According to r2SCAN, SrCuTaS4 (P21/m) has a shortest nearest-neighbor distance of 2.264 angstrom. At the mBJ level, InAl3P2As2 (Pm) shows a calculated widest band gap in the vicinity of the Fermi level of 1.721 eV and a calculated E_LUMO − E_HOMO of 1.721 eV. According to HSE12s, a Pd2AgGa(110) slab (P4/mmm, No. 123) (8.2 Å slab) (remark: doubtful) has an average DOS within approximately ±0.2 eV of the Fermi level of 0.215 states/eV per atom. According to BEEF-vdW, a thin film exposing the (110) face of PdNi2Zn3 (~8 Å thick) (remark: doubtful) has an average DOS within approximately ±0.2 eV of the Fermi level of 0.600 states/eV per atom. According to DD-RSH-CAM, Si_C (q = 0) (next to 4 Si) in TiSi4C5 (I-4, No. 82) (supercell size: 40 atoms) has a calculated widest band gap in the vicinity of the Fermi level of 1.881 eV and a calculated E_LUMO − E_HOMO of 1.881 eV. At the HSE06 level, SrLa2S2F4 (I4/mmm, No. 139) shows a calculated band gap of 2.71 eV. At the TM level, WPd7 (I4/mmm, No. 139) shows an average DOS within approximately ±0.4 eV of the Fermi level of 0.839 states/eV per atom. At the HSE06 level, a zinc-blende CuI(110) slab (6.3 Å slab) shows an IP of 5.78 eV. Experiment gives CuI (F-43m) an ionisation energy of 6 eV (photoemission threshold). At the r2SCAN level, V_Mo (q = 0) (next to 3 N) in Ti2Mo6CN3 (C2, No. 5) (supercell size: 36 atoms) shows an average displacement of first-nearest-neighbor atoms away from the defect site of 0.003 angstrom and a maximum host-atom displacement of 0.117 angstrom. At the r2SCAN level, Ga_i (q = 0) in MgGa3 (Pm-3m, No. 221) (supercell size: 32 atoms) shows a maximum host-atom displacement of 0.478 angstrom. At the r2SCAN level, La_i (q = 0) in La2AgBi (P4/mmm, No. 123) (32 atoms per supercell, pure elements as reference) shows a defect formation enthalpy ΔH_f of 1.93 eV. At the r2SCAN level, Fe_Ni (site 3 of 3) in MoNi5 (Cmmm, No. 65) (on 1 of 30 sublattice sites) shows a substitution energy E_sub of 0.19 eV. At the r2SCAN level, Mg_Zr (q = 0) in MgZr3N (Pm-3m, No. 221) (35 atoms per supercell, pure elements as reference) shows a defect formation enthalpy ΔH_f of 0.96 eV. At the HISS level, an Y2Cu2O5(010) slab (C2/m, No. 12) (5.8 Å slab) shows a calculated band gap of 0.59 eV. According to r2SCAN+D3(BJ), Va_S (q = 0) (site 5 of 8) in Ta2WVS8 (P3m1, No. 156) (supercell size: 36 atoms) has a maximum spin magnetic moment on a single atom of 1.077 μ_B. According to HSE06, the (11-20) surface of RbTlS (P3m1) (4.3 Å film) has a calculated band gap of 2.52 eV. According to HSE06, the (110) surface of RuPt4Pd (P4/mmm) (5.8 Å film) has a calculated band gap of 0.00 eV. According to PBEsol+SOC, a neutral U vacancy in UPdCu4 (F-43m) (24-atom cell) (remark: doubtful: the moment doesn't fit the electron count, so bands are partly filled on this k-mesh) has a total magnetic moment per cell of 3.568 μ_B, a maximum spin magnetic moment on a single atom of 1.107 μ_B and a largest magnitude of the atomic orbital moment μ_L of 2.038 μ_B. According to PBEsol, MgScIrNi (F-43m, No. 216) has a bulk modulus K of 138 GPa. At the r2SCAN level, GaAs shows a lattice constant a of 5.666 angstrom. Experiment gives it a = 5.654 Å (zincblende). According to HISS, the (001) surface of Ca2PN3 (Cmce) (11.2 Å film) has a calculated band gap of 3.93 eV. According to PBEsol, Bi_Co in Mn2CoGe (F-43m, No. 216) (on 1 of 8 sublattice sites) (remark: doubtful) has an average DOS within approximately ±0.4 eV of the Fermi level of 0.888 states/eV per atom, a spin polarization near the Fermi level of 40.50 %, a total magnetic moment per cell of 23.99 μ_B and a maximum spin magnetic moment on a single atom of 2.776 μ_B. According to PET-OMat-S (machine-learned potential), Cd_Al in MgCu2-type LaAl2 (on 1 of 32 sublattice sites) has a substitution energy E_sub of 0.33 eV. According to PBEsol, an IrSbS(100) slab (Pca2_1, No. 29) (9.0 Å slab) (remark: doubtful: the gap is so narrow that the bands may be crossed or inverted) has a calculated smallest valence-to-conduction band gap at the same k-point of 0.291 eV.